First-principles data

r2SCAN+rVV10 run on Cl1 Cu1 (I4/m, No. 87) finished: magnetic moment = 0.0 μB per atom